Computed values

Crystal	Space group	Case	measured	Functional	Calculated bandgap energy [eV]
molybdenum (Mo)	Im-3m, no. 229	(110) facet, 8.9 Å film	bulk Mo (Im-3m): band gap 0 eV (a metal, no gap)	GGA-PBEsol	0.00